[DFT-PBEsol] interstitial Cu at the Σ13 (510)[001] symmetric tilt grain boundary in diamond-cubic Si, charge number 0, interfacial solute concentration of one atom per 1.51 nm^2 (remark: not checked against measurements; a carrier is delocalized, so it depends on the cell's size): E_seg at the most stable segregation site, relative to an interstitial site in bulk Si (negative if bound) = -0.41 eV